With DFT (r2SCAN), we obtain for CuAl₅ [Cmcm] a formation enthalpy of -0.07 eV per atom.
With hybrid DFT (HSE06), we obtain for Zn₂AsI [I-42d] a theoretical bandgap energy of 2.24 eV.
With hybrid DFT (HSE06), we obtain for LiBeAs [P4/nmm] a theoretical direct gap E_g^dir of 1.92 eV and a theoretical band-gap energy (incl. SOC) of 1.48 eV.
Calculations on ordered CdTe₀.₈₇₅S₀.₁₂₅ [P-42m] with r2SCAN+rVV10 yield a formation enthalpy of -0.54 eV per atom.
Calculations on FeAl₃Si₂ [Pbcn] with anisotropic Eliashberg theory in r2SCAN yield a Tc within anisotropic Migdal-Eliashberg theory at the r2SCAN level of 2.2 K.
With DFT (r2SCAN), we obtain for scandium disilicide [Cmmm] a net magnetization of 0.00 Bohr magnetons per atom.
With HSE06+D3, we obtain for Cs₂SnTe₄ [Pnma] a theoretical bandgap energy of 1.19 eV.
Calculations on CaMgAu [Pnma] with DFT (r2SCAN) yield a formation enthalpy of -0.69 eV per atom.
With Boltzmann equation in r2SCAN+U+rVV10, we obtain for MgMo2O4 [Fd-3m] a proportion of κ_lat due to intermode phonon tunnelling at room temperature (Boltzmann transport, r²SCAN+U) of 2.00 % and a mean fractional linewidth ⟨Γ/ω⟩ at room temperature from the r2SCAN+U phonon Boltzmann equation of 0.50 %.
With r2SCAN+rVV10, we obtain for MgAgBi [F-43m] a formation enthalpy of -0.13 eV per atom.
Measurements on Ta2B (I4/mcm) find a density of 15.21 g/cm³ (tetragonal, theoretical density from lattice). Calculations on ditantalum boride [I4/mcm] with DFT (r2SCAN) yield a volumetric mass density of 15.20 g/cc, a formation energy ΔE_cp relative to the most competing phases of 33 meV/atom, a cohesive energy (E_coh) of 7.95 eV per atom and a DOS at the Fermi level of 0.44 per eV per atom.
With r2SCAN+D4, we obtain for Li₄YP₂ [R-3m] a net magnetization of 0.00 Bohr magnetons per atom.